Computed values

At the r2SCAN level, substitutional platinum on the rhodium site (11-fold site) in ScRh₆P₄ [P6̄, #174] (1/18 substitution) shows a DOS within ~0.4 eV of E_F of 0.420 states/eV per atom. According to HISS, a neutral vacant ruthenium site (site 3 of 3) in Ru₇IrSi₈ [Fmmm, #69] (cell size N_atoms = 32) (remark: doubtful) has a DOS within ~0.4 eV of E_F of 0.118 states/eV per atom. At the HSE06 level, a neutral vacant copper site in PtCu [I4₁/amd, #141] (cell size N_atoms = 32) shows a DOS within ~0.4 eV of E_F of 0.491 states/eV per atom. At the r²SCAN+rVV10 level, TaCo₂Ni [P4/mmm, #123] shows a DOS within ~0.4 eV of E_F of 0.366 states/eV per atom, a near-E_F spin polarization of -67.32 % and a highest spin moment of any atom of 0.622 μ_B. According to r²SCAN+SOC, HfNbRh₆ [P6̄m2, #187] has a DOS within ~0.4 eV of E_F of 0.792 states/eV per atom. According to r2SCAN, a neutral platinum antisite on the gold site in Sc₃Pt₂Au [P4/mmm, #123] (cell size N_atoms = 24) has a DOS within ~0.4 eV of E_F of 0.582 states/eV per atom. At the PBEsol level, a neutral selenium antisite on the silver site in AgSbSe₃ [C2/m, #12] (cell size N_atoms = 30) shows a DOS within ~0.4 eV of E_F of 0.417 states/eV per atom. At the v2-sregTM level, a neutral vacant fluorine site in K₂AgCuF₆ [I4/mmm, #139] (cell size N_atoms = 30) shows a DOS within ~0.4 eV of E_F of 0.319 states/eV per atom. At the optB86b-vdW+SOC level, TiVS₄ [I4₁md, #109] shows a DOS within ~0.4 eV of E_F of 0.623 states/eV per atom. According to N12, a neutral O vacancy (next to 4 Cu) in Cu5ZnO8 [F-43m] (28-atom cell) has a DOS within ~0.4 eV of E_F of 0.615 states/eV per atom, a near-E_F spin polarization of 9.58 %, a total magnetization of the cell of 8.982 μ_B and a highest spin moment of any atom of 0.688 μ_B. According to PBEsol, La₄Al₃O₁₀ [I4/mmm, #139] has a DOS within ~0.4 eV of E_F of 0.210 states/eV per atom, a Hill-averaged shear modulus G_H of 105.8 GPa, a VRH Young's modulus of 268.4 GPa, an elastic constant C11 of 306.2 GPa, an elastic constant C12 of 134.3 GPa and an elastic constant C13 of 136.7 GPa. According to r2SCAN, a neutral Rh-on-Si antisite in MgRhSi2 [Cmcm] (32-atom cell) has a DOS within ~0.4 eV of E_F of 0.301 states/eV per atom. At the BLYP level, SrCo₂Ga₂ [I4/mmm, #139] shows a DOS within ~0.4 eV of E_F of 0.622 states/eV per atom. According to HSE06, a neutral hydrogen interstitial defect in CaLa₆Te₈ [I4/mmm, #139] (cell size N_atoms = 30) (remark: doubtful) has a DOS within ~0.4 eV of E_F of 0.302 states/eV per atom. According to r2SCAN, substitutional bismuth on the titanium site in TiRh₃ [Pm3̄m, #221] (1/8 substitution) has a DOS within ~0.4 eV of E_F of 0.802 states/eV per atom. According to r2SCAN, substitutional zinc on the nickel site (site 4 of 4) in Pd₃Ni₇ [P6̄m2, #187] (Zn doping level: 14.3%) has a DOS within ~0.4 eV of E_F of 1.120 states/eV per atom, a near-E_F spin polarization of -57.33 %, a total magnetization of the cell of 4.818 μ_B and a highest spin moment of any atom of 0.905 μ_B.